α′-Ag3In [Pm-3m], (311) surface, 6.2 Å film | r²SCAN | vacuum work function: 4.1 eV
Au3Cu(11-20) surface [R-3m], 7.1 Å thick | r²SCAN | vacuum work function: 4.9 eV
Ta3MoAs3P(010) surface [Cm], 5.0 Å thick | HSE06 | vacuum work function: 4.4 eV
Hf5ZrRu6(010) surface [Cmmm], 20.5 Å thick | PBEsol | vacuum work function: 4.4 eV
GaO [P41212], (001) surface, 9.0 Å film | HSE06 | vacuum work function: 5.3 eV
Y6BiSe5 [C2/m], (010) surface, 12.3 Å film | HSE06 | vacuum work function: 2.7 eV
Mg2YPd(001) surface [Cmcm], 16.5 Å thick | r²SCAN | vacuum work function: 3.3 eV
Pt5In(010) surface [Cmmm], 6.0 Å thick | r²SCAN+D3(BJ)+SOC | vacuum work function: 5.5 eV